DFT results

PBEsol predicts that CoAuSi2As2 (space group R3m, no. 160) has a formation energy of -0.02 eV/atom.
MACE-MPA-0 (machine-learned potential) gives Sn6O (space group P-31m) (remark: doubtful: it includes the strain energy of another functional's geometry) a formation energy of -0.15 eV/atom.
MACE-MPA-0 (machine-learned potential) gives AuIn4 (space group Ccce, no. 68) a formation energy of -0.12 eV/atom.
PBEsol predicts that Nb2FePt3 (space group R-3m) (remark: not the ground state) has a formation energy of -0.31 eV/atom.
vdW-DF predicts that LiV2O4 (space group P2/m) has a formation energy of -2.51 eV/atom.
Experiment gives Ag2S (acanthite, P21/c) a formation enthalpy of -32.6 kJ/mol (298.15 K). r2SCAN gives silver sulfide (space group P2_12_12_1, no. 19) a formation energy of -0.11 eV/atom.
PBEsol predicts that In4Al2B2Sb3As5 (space group C2, no. 5) has a formation energy of 0.05 eV/atom.
PET-OMat-S (machine-learned potential) predicts that NaZn2Mg2 (space group I4/mmm) (remark: doubtful: it relaxed to a cell whose proportions differ from the given one's by over 8%) has a formation energy of 0.11 eV/atom.
r2SCAN gives YTiO3 (space group Pm-3m, no. 221) a formation energy of -3.26 eV/atom.
SCAN predicts that PbCdH4 (space group P4/mmm) (remark: doubtful: it includes the strain energy of another functional's geometry) has a formation energy of 0.49 eV/atom.
LDA predicts that Hf2TiC3 (space group I4/mmm, no. 139) has a formation energy of -0.94 eV/atom.
PBEsol gives AgNa2N (space group P4/mmm, no. 123) a formation energy of 0.19 eV/atom.
PBEsol predicts that Mg2Zn3Te5 (space group R3m, no. 160) has a formation energy of -0.55 eV/atom.
r2SCAN predicts that IrWO5 (space group Amm2, no. 38) (remark: doubtful: it includes the strain energy of another functional's geometry) has a formation energy of -1.49 eV/atom.
PBEsol predicts that Ba3Zr2O7 (space group I4/mmm) has a formation energy of -3.27 eV/atom.
r2SCAN+rVV10 gives Sc4InBAs6 (space group P3m1, no. 156) a formation energy of -0.61 eV/atom.
rVV10 predicts that ZrSi3C2Ge2 (space group P3m1, no. 156) has a formation energy of 0.16 eV/atom.
rSCAN gives SrMgTi2O6 (space group I4mm, no. 107) (remark: doubtful: it includes the strain energy of another functional's geometry) a formation energy of -3.24 eV/atom.
PBEsol gives Heusler Cu2CoSn a formation energy of 0.17 eV/atom.
LDA gives Zr2CrB2 (space group P4/mbm) (remark: not the ground state; doubtful: it includes the strain energy of another functional's geometry) a formation energy of -0.50 eV/atom.
PET-OMAD-S (machine-learned potential) predicts that ZrSiC2 (space group P3m1, no. 156) has a formation energy of -0.04 eV/atom.
r2SCAN gives KScZr2O6 (space group P4/mmm, no. 123) (remark: doubtful: it includes the strain energy of another functional's geometry) a formation energy of -3.17 eV/atom.
revPBE predicts that Pb3C2Ge (space group I-4m2) has a formation energy of 1.10 eV/atom.
MACE-MPA-0 (machine-learned potential) predicts that CoCuAl4 (space group I422, no. 97) has a formation energy of -0.32 eV/atom.